Computed values

## YTiO3F (C2/m), at 600 K
r2SCAN results
phonon frequency below which 50% of the heat is carried for a grain size of 100 nm: 80 cm^-1
phonon frequency below which 90% of the heat is carried for a grain size of 100 nm: 466 cm^-1

## CaBi2O4 (C2/m), at 300 K
r2SCAN results
phonon frequency below which 50% of the heat is carried for a grain size of 100 nm: 64 cm^-1
phonon frequency below which 90% of the heat is carried for a grain size of 100 nm: 258 cm^-1

## BaLaGa3O7 (Cmm2)
r2SCAN results
rms atomic displacement of barium per Cartesian direction at 298 K: 0.088 Å
rms atomic displacement of lanthanum per Cartesian direction at 298 K: 0.085 Å
rms atomic displacement of gallium per Cartesian direction at 298 K: 0.075 Å
rms atomic displacement of oxygen per Cartesian direction at 298 K: 0.100 Å

## AgSn2As3 (Cc), at 600 K
r2SCAN+rVV10 results
remark: metallic, and in good metals electrons carry most of the heat; the lattice part leaves out scattering by electrons, so may be too high
phonon thermal conductivity (κ_ph): 1.4 W/(m·K)
isotopically pure lattice thermal conductivity: 1.5 W/(m·K)
polycrystalline lattice thermal conductivity (100 nm grain size): 0.99 W/(m·K)
lattice thermal diffusivity (D_lat): 0.97 mm²/s
constant-volume heat capacity: 1.50 MJ/(m³ K)
heat-capacity-weighted phonon–phonon linewidth in per cent of frequency: 4.3

## Pb2Cu(BO3)2 (P21/c)
r2SCAN results
Pb a-axis RMS displacement at 298 K: 0.096 Å
rms vibrational amplitude of Pb in the b direction at 298 K: 0.105 Å
u_rms of Pb along c at 298 K: 0.106 Å
Cu a-axis RMS displacement at 298 K: 0.093 Å
rms vibrational amplitude of Cu in the b direction at 298 K: 0.081 Å
u_rms of Cu along c at 298 K: 0.094 Å

## BaNiSn3 (I4mm)
r2SCAN results
mean force-constant self-term for Ba: 71 N/m
mean force-constant self-term for Ni: 94 N/m
mean force-constant self-term for Sn: 87 N/m

## Ca3Sn2O7 (Cmc21)
r2SCAN results
spontaneous polarization: 11.8 μC/cm2
upper bound on the polarization switching barrier: 33.1 meV/atom
upper bound on the polar well depth: 33.1 meV/atom
upper bound on the theoretical polarization switching field: 53.0 MV/cm
total-energy difference E(nonpolar reference) − E(polar): 33.1 meV/atom

## Ag2MgSiS4 (I-42m), holes
r2SCAN + spin-orbit coupling results
(S²σ/τ)_max at T = 300 K subject to abs(S) ≥ 100 μV/K: 12 ×10¹⁰ W/(m K² s)

## Y4N2Te2Se (C2/m)
r2SCAN results
average LO phonon energy: 26 meV

## TlTmSe2 (R-3m), electrons
r2SCAN + spin-orbit coupling results
S (600 K, doping 1e+18 cm⁻³): -692 μV/K
S (600 K, doping 1e+19 cm⁻³): -493 μV/K
S (600 K, doping 1e+20 cm⁻³): -297 μV/K
S (600 K, doping 1e+21 cm⁻³): -120 μV/K

## PbZrS3 (Pnma)
r2SCAN results
vibrational free energy at 50 K: 32 meV/atom
vibrational free energy at 100 K: 27 meV/atom
vibrational free energy at 200 K: 6 meV/atom
vibrational free energy at 298 K: -25 meV/atom
vibrational free energy at 600 K: -164 meV/atom
vibrational free energy at 1000 K: -407 meV/atom

## cobalt phosphosulphide (Pca21)
r2SCAN results
ε_inf: 16.7
ionic dielectric constant: 3.58
n: 4.08
birefringence: 0.027
sub-bandgap reflectance: 0.368
electronic contribution to the polarizability: 7.91 Å³ per formula unit